Task: estimate the optB88-vdW//rev-vdW-DF2 result for CHOH on the (0001) face of ruthenium precovered by 1,3-cyclohexadiene at 1.3 per nm² (1.59 nm² cell, chd: 1,3-cyclohexadiene) (remark: the same calculation in rev-vdW-DF2 missed its lab check on clean surfaces; an adsorbed state may be short-lived; the search may have missed a lower arrangement of the layer; the clean surface's cell may differ in width).
Answer: change in adsorption energy from the clean surface (positive if weaker) 0.01 eV

Task: estimate the RPBE//rev-vdW-DF2 result for HCOO on the hfac-covered Ir(111) surface (1.9 hfac nm⁻²) (1.61 nm² cell, hfac: hexafluoroacetylacetonate) (remark: the same calculation in rev-vdW-DF2 missed its lab check on clean surfaces; the clean surface's cell may differ in width).
Answer: change in adsorption energy from the clean surface (positive if weaker) 0.28 eV

Task: estimate the RPBE//rev-vdW-DF2 result for the H adatom on acetylacetonate-covered Mo(110) (1.7 ligands nm⁻²) (1.75 nm² cell, acac: acetylacetonate) (remark: the same calculation in rev-vdW-DF2 missed its lab check on clean surfaces; the search may have missed a lower arrangement of the layer; the clean surface's cell may differ in width).
Answer: change in adsorption energy from the clean surface (positive if weaker) -0.10 eV